DFT results

compound & space group & system & method & electronic DOS in a window of about ±0.2 eV centered on the Fermi energy [states/eV per atom] \\
\hline
Mo$_{3}$Ta$_{4}$W$_{2}$ & P$\bar{3}$m1 & (10$\bar{1}$0)-oriented surface, film thickness 15.6 Å & HSE06 & 0.626 \\